First-principles data

PBE0-D3(BJ) on r²SCAN+rVV10 geometries gives the reaction Si-O + HF → Si-F + H-O of one molecule with one Si-O bond in compacted SiO2 glass (one bond selected for low ETS, r = 1.65 Å, CN(attacked Si) = 4 O, CN(leaving O) = 2 Si, θ(Si–O–Si) = 124°) (remark: the same calculation in r2SCAN+rVV10 missed its lab check on reaction energies; the glass is a bond-switching model) a ΔEr with respect to the isolated gas molecule and the empty glass host (exothermic if < 0) of -0.88 eV.
LAK on r²SCAN geometries gives an O atom (bonded to 1 In, 1 Ga and 2 Zn; 3.91 Å from the defect) at an O vacancy (charge +2; the missing O was bonded to 1 In, 1 Ga and 1 Zn; nearest metals Ga at 2.1 Å, In at 2.5 Å, Zn at 2.5 Å, In at 3.3 Å and Ga at 3.4 Å) in low-density a-InGaZnO4 (ρ = 4.75 g/cm³) (remark: such values missed their lab check; a learned potential made the glass) a ¹⁷O C_Q of -1.32 MHz.
optB88-vdW//rev-vdW-DF2 gives the reaction RhCl2* → RhCl* + Cl* on Rh(211) (remark: this method puts whole depositions too far uphill) an energy of reaction with all species adsorbed separately of -0.35 eV.
LDA predicts that Sc/V co-substituted anatase TiO2 with 1 Sc and 1 V on the Ti sublattice per 8 f.u. (stress-free P-42m cell, most stable atomic arrangement found, axes from the ideal anatase unit cell (a ≤ b)) (remark: the same calculation in PBEsol on the r2SCAN+rVV10 structure missed its lab check) has an optical relative permittivity parallel to a of 6.93, an ε^∞_bb of 6.93 and an ε^∞_cc of 6.43.
r²SCAN+rVV10 predicts that EtNH2 adsorbed on β-Si3N4(0001) with 6.0 NH2 and 6.0 NH per nm² (0.67 intact molecules per nm²) has a minimum nonbonded H(ads)···N(surf) distance of 2.46 Å.
PBE0-D3(BJ)/SMD//B3LYP-D4 with 12 explicit outer waters predicts that the aqueous half-reaction [Cu(C2H3O2)(H2O)5]⁺ + e⁻ ⇌ [Cu(C2H3O2)(H2O)] + 4 H2O (ligand, in any protonation state: acetate) (remark: the method's mean absolute error on like measurements is 0.19 V) has a standard reduction potential on the SHE scale of 0.30 V.
ωB97M-V//ωB97X-D3(BJ) predicts that the ZrO + O channel of gas-phase ZrO2 dissociation (remark: not checked against measurements; a ground state's spin is unsure; spin-contaminated) has a bond cleavage energy at 0 K of 6.39 eV.
ωB97M-V//ωB97X-D3(BJ) predicts that the gas-phase ion-pair formation e⁻ + SnF4(NHMe2) → SnF4⁻ + HNMe2⁺ + e⁻ (remark: not checked against measurements) has a thermochemical threshold at 0 K of 7.16 eV.
r2SCAN predicts that interstitial H in non-crystalline In-Ga oxide of metal ratio In:Ga = 3:1 (sample #8 (180 atoms), Fermi level at the CBM, relative to ½H2) (remark: a learned potential made the glass; not checked against measurements) has a ΔEf of the most stable configuration among the sites, q = +1 of -1.69 eV and a formation energy at the most stable site in charge state -1 (hydride only at charge -1) of 1.44 eV.
HSE06 on r²SCAN+rVV10 geometries predicts that a substrate-free ZrO2 film 8 cation layers thick, cut parallel to the (110) plane of the monoclinic P21/c crystal (clean slab with optimized in-plane lattice vectors, areas as cleaved) (remark: not checked against measurements; the k-mesh can miss a band edge) has an electron affinity (EA) based on the bulk conduction band edge, averaged over the top and bottom surfaces of 1.60 eV.
HSE06-D3//r²SCAN+rVV10 gives WCl6 adsorbed on Si(100)-(2×1), with one H on each dimer atom (coverage 0.85 per nm², intact) (remark: not checked against measurements; the gap nearly closes, so it's sensitive to the cell and method) an E_ads (negative for stable adsorption) of -0.73 eV.
rev-vdW-DF2 predicts that atomic F on the stepped Mo(321) surface (fluorine coverage of 1.8 nm⁻², most stable position) has a Δz of F from the topmost clean-surface atoms (positive outward) of 1.64 Å, a distance between F and the closest Mo atom of 2.11 Å and an AIM atomic charge q_F of -0.70 e.
r²SCAN on HSE06 geometries gives a Mn_Ga center in hexagonal gallium mononitride (charge -1, spin 5/2, about C3v symmetry, nucleus: Mn with 4 N at 2.07 to 2.08 Å, part of the defect and with the most spin) (remark: not checked against measurements) a ⁵⁵Mn NQCC (eQV_zz/h) of 1.13 MHz.
transition-state theory on rev-vdW-DF2//r²SCAN+rVV10 gives isopropoxodimethylaluminium adsorbed on a full inhibitor layer of acetic acid (bound by AcOH → C2H3O2* + ½ H2; 7.6 per nm²), less one molecule per cell, on clean Ru(0001) surface (1.57 nm² supercell, gas pressure 10 Pa) (remark: not checked against measurements; the inhibitors move aside, over an unknown barrier; with estimated vibrations) a log10 θ_mol,eq (fractional, non-reactive) at 250 °C of -8.3.
HSE06 on r²SCAN geometries gives an O atom (bonded to 1 In and 2 Ga; 3.81 Å from the defect) at interstitial H (charge +1; as a hydroxyl; nearest metals Zn at 2.5 Å, Zn at 2.5 Å, Zn at 2.5 Å, Ga at 3.2 Å and Ga at 3.2 Å) in In-Ga-Zn oxide (amorphous, 1:2:1 metal atomic ratio) (remark: such values missed their lab check; a learned potential made the glass) a ¹⁷O C_Q of 5.78 MHz.
r2SCAN predicts that vanadium replacing hafnium in m-hafnium dioxide (charge +1, atom: O with 1 V at 1.76 Å and 2 Hf at 2.23 to 2.27 Å, 1.8 Å from the defect) has a ground-state Bader charge of O of -1.08 e and a Δq_Bader(O) relative to the pristine bulk of 0.21 e.
r²SCAN with a full core hole gives an O atom (neighbours Zn at 1.93 Å (which has 4 O), Zn at 1.94 Å (4 O), Zn at 1.97 Å (4 O), Zn at 2.08 Å (5 O)) in amorphous In-Ga-Zn oxide (In:Ga:Zn = 1:1:4) (defect-free, quenched sample 1, 1 eV broadening, energy scale calibrated to ZnO's measured peak) (remark: not checked against measurements; a learned potential made the glass) a peak absorption cross section at the oxygen K edge (1st peak out of 4) of 0.94 Mb, an O K-edge XAS intensity at the top of peak 2 of 4 (as a cross section) of 0.96 Mb, a σ_abs at the 3rd of 4 O K-edge peaks of 0.48 Mb and an O K-edge absorption cross section at the 4th of 4 peaks of 0.45 Mb.
PBEsol on HSE06 geometries gives the Ge_Si-H_i associate in 4H-carborundum [#186] (4H polytype, charge 0, spin 1/2, on the quasi-cubic site of Si, about Cs symmetry, nucleus: Ge with 4 C at 1.95 to 1.96 Å, part of the defect, 2.5 Å from the atom with the most spin) (remark: this charge is never the stable one) a germanium-73 quadrupole coupling constant (QCC) of -1.90 MHz and a net unpaired spin inside the atomic Voronoi polyhedron of 0.004 electrons.
r²SCAN+rVV10 gives the reaction Si-CH3 + HF → Si-F + CH4 of one molecule with one Si-CH3 bond in organosilicate glass (SiCOH) with one methyl group to each Si (modelled as Si22C22O33H66) (at one 1.85 Å bond picked for a low product, with the attacked Si bonded to 3 O and 1 C, and the leaving C to 3 H and 1 Si at angles of 110°, 110° and 113° to the bond) (remark: the glass is a bond-switching model) a ΔE_ZPE (free gas + empty glass → pre-reactive complex) of 0.08 eV, a zero-point energy correction to the transition-state energy relative to the free gas and the empty glass of -0.01 eV and a ZPVE correction to the reaction energy (free molecule and guest-free glass as reactants, by-product released to the gas phase) of 0.03 eV.
r2SCAN predicts that zirconium-doped wurtzite Al0.75Sc0.25N (6.25% of the cation sites) with 2.08% compensating cation vacancies (stress-free, single Al32Sc12Zr3N48 special quasirandom structure, lowest-barrier path found without constraints for polarization reversal in 48 formula units) (remark: not checked against measurements) has a polarization reversal barrier of 52.8 meV per formula unit.
B3LYP-D4/C-PCM predicts that Zr(OH)2F-OZr(OH)3 in water (prior to attack on the bond marked by the dash) has an internuclear distance of the scissile Zr–O bond to the leaving group of 1.962 Å.
transition-state theory on r²SCAN+rVV10 predicts that the reaction O-H* + Hf(OtBu)4 → O-Hf(OtBu)3* + tBuOH (Hf(OtBu)4 = tetrakis(tert-butoxo)hafnium) on amorphous Al2O3 with 7.2 OH per nm² (2.22 nm² cell, gas at 10 Pa) (remark: not checked against measurements; one patch of a glass that a learned potential made; other bonds change too; the slab has a lower form) has an Arrhenius activation energy for product desorption into the gas phase at 250 °C of 0.64 eV, a log₁₀ of the Arrhenius prefactor for desorption of the gaseous reaction product, in s⁻¹, at 250 °C of 19.1 and a log10(k_des/s⁻¹) of the gaseous product at 250 °C of 12.9.
r2SCAN predicts that an O atom (bonded to 4 In; 2.72 Å from the defect) at an O vacancy holding one H (charge +1; as H on metal; the missing O was bonded to 3 In and 1 Ga; nearest metals In at 2.2 Å, In at 2.3 Å, Zn at 2.8 Å, In at 2.8 Å and Ga at 3.3 Å) in In-Ga-Zn oxide (amorphous, 4:1:1 metal atomic ratio) (remark: such values missed their lab check; a learned potential made the glass) has a ¹⁷O C_Q of 2.17 MHz and a ηQ of 0.60.
ωB97M-V//ωB97X-D3(BJ) gives gaseous TaEtCl2⁻ (anion of: dichloro(ethyl)tantalum) (remark: a ground state's spin is unsure) a GS spin multiplicity of 2.
ωB97X-D3(BJ) predicts that gaseous Fe(CO)4(CNMe) (name: tetracarbonyl(methyl isocyanide)iron) has a ZPVE of 2.255 eV.
RPBE//rev-vdW-DF2 predicts that Ta(NH2)Cl2* isomerization to Ta(HCl)(NH)Cl* on ε-TaN(10-11) (N termination) (remark: this method puts whole depositions too far uphill) has an energy of reaction with all species adsorbed separately of 1.41 eV.
r²SCAN+rVV10 gives the reaction La-O + H2O → La-OH + H-O of one molecule with one La-O bond in amorphous La2Si2O7 (at one 2.36 Å bond picked for a low product, with the attacked La bonded to 7 O, and the leaving O to 3 La at angles of 109° and 110° to the bond, before the molecule comes) (remark: a learned potential made the glass) a Bader charge on the attacked La atom of 2.18 e and a Bader charge q(O) of the leaving atom of -1.33 e.
r2SCAN gives cleavage on the (011) plane of TiSi2 [Fddd] (C54 structure, axes b < a < c, cut between atomic planes 2.08 Å apart, with Ti and Si outermost on both sides) (remark: r2SCAN probably overstates the clean faces' magnetism) a traction at a rigid opening displacement of 0.15 Å of 17.4 GPa, a traction at a rigid opening displacement of 0.3 Å of 26.9 GPa, a traction at a rigid opening displacement of 0.45 Å of 31.0 GPa, a traction at a rigid opening displacement of 0.54 Å of 31.5 GPa, a traction at a rigid opening displacement of 0.6 Å of 31.3 GPa and a traction at a rigid opening displacement of 0.8 Å of 28.3 GPa.
r2SCAN gives the C11b-MoSi2(110)/N (2.8 nm⁻²)/C11b-MoSi2(110) stack (bottom-to-top order, close-packed directions parallel) (remark: this method missed its lab check; an idealized interface) a W_sep at the weakest cut of 2.68 J/m².
r²SCAN+rVV10 predicts that the reaction MoO2Br2 → MoO2Br* + Br* on amorphous Ta2O5 with 4.7 OH/nm² (surface cell area 1.27 nm²) (remark: this method missed its lab check on barriers; a higher saddle may lie on the way; one patch of a glass that a learned potential made; other bonds change too; the saddle may be that of another motion; the slab has a lower form) has a transition-state energy relative to the separated reactants of -1.44 eV.
ωB97X-D3(BJ) gives gaseous Pd(CO)⁺ (doublet, cation of: carbonylpalladium) a stockholder (Hirshfeld) charge on Pd of 0.82 e, a total Hirshfeld charge of the carbon monoxide ligand of 0.18 e, a Hirshfeld spin population on the Pd atom of 0.91 and a Hirshfeld spin on the bound CO of 0.09.
HSE06 gives interstitial Cl in a stack of orthorhombic Hf0.5Zr0.5O2 between TiN(111) electrodes with 5.6 more O per nm² (separation of 1.5 Å from the electrode's top atomic plane facing interface 1, areal concentration 6.3×10¹³ cm⁻²) (remark: one site in one model; the defect moves or rebonds away from this site; run without spin) a number of electrons transferred from the defect to the electrode (Bader) of 0.50 and a Q_Bader(Cl) of -0.83 e.